Computed values

With PBEsol+D3, we obtain for monoclinic SeOF2 (P21/m, No. 11) (under 1 GPa) a calculated minimum direct band gap of 4.091 eV.
Calculations on orthorhombic Pt2Pd2Cd (Immm, No. 71) with DFT-r2SCAN yield a ρ of 15.04 g/cc, a mean distance to the closest neighbouring atom of 2.738 angstrom, a lattice parameter a of 2.812 angstrom, a b-axis lattice constant of 4.041 angstrom, a c lattice constant of 13.90 angstrom and a ⟨d⟩ from the Cd site to its 12 NNs of 2.831 angstrom.